First-principles data

[r2SCAN] iron mononitride (I4/mmm, No. 139): DOS within ~0.4 eV of EF = 0.769 states/eV per atom, ω_max(Γ) of the simulation cell = 511.9 cm-1, maximum local spin moment = 3.240 μ_B
[LDA] Zr2SSe2Te (P3m1, No. 156) (remark: without LO-TO splitting): highest Γ-point phonon frequency = 311 cm-1
[MACE-MPA-0 (machine-learned potential)] MnPdNi10 (C2/m): volume = 11.5 Å3/atom
[r²SCAN+rVV10] Sn2Ge2SSe3 (Pm, No. 6): Se–neighbour distance averaged over the 3 closest atoms = 2.632 Å